Simulation summary

- TcNi (P4/mmm), SL with (m, n) = (1, 1): r2SCAN resistivity times mean free path, ρλ (along c) 4.960 10⁻¹⁶ Ω m²
- AlAg (P4/mmm), SL with (m, n) = (1, 1): WC resistivity times mean free path, ρλ (along c) 8.218 10⁻¹⁶ Ω m²
- gamma-TiAl (P4/mmm), 1 + 1 superlattice: vdW-DF-cx resistivity times mean free path, ρλ (along c) 10.31 10⁻¹⁶ Ω m²
- PdRh (R-3m), SL with (m, n) = (2, 2): PBEsol resistivity times mean free path, ρλ (along c) 5.167 10⁻¹⁶ Ω m²